Computed values

Crystal; Symmetry; Case; Method; DOS within ~0.4 eV of EF [states/eV per atom]
orthorhombic Zr4Hf2CN5; Pmmm, No. 47; -; HSE12s; 0.273
orthorhombic PtNbB; Cmcm, No. 63; Ga(B) defect, 1 out of 10; DFT-HSE06; 0.305